Formula & Space group & Case & Functional & Remark & Result \\
\hline
SnPt2S2Se4 & Cm & neutral Sn_{Pt} (next to 6 Se), 36-atom cell & rVV10 & doubtful: the average over energy may be far from the value at the Fermi level itself, and can even change the other way & density of states within about 0.4 eV of the Fermi level 0.151 states/eV per atom \\
Rb3CrF6 & Fm-3m & - & LDA+U & - & largest spin moment on one atom 2.856 μB \\